Within N12, Sn4STe3 (space group R-3m) is found to have a volume of 29.3 Å³/atom.
Within PBEsol+SOC, PrGaSe2 (space group Pm) is found to have a largest spin moment on one atom of 1.891 μB and a largest orbital moment on one atom, in size of 1.669 μB.
Within PBEsol on HSE06 bands with spin–orbit coupling, YIn2AlN4 (space group Cmmm) is found to have an electron mobility at 300 K (mean over directions) of 964.5 cm²/(V s).
Within GGA-PBEsol, MgGa2Se3Te (space group P1) (-0.75% uniaxial strain along [010]) is found to have an energy relative to the unstrained cell of 0.141 meV/atom and a uniaxial stress, positive in tension of -0.226 GPa.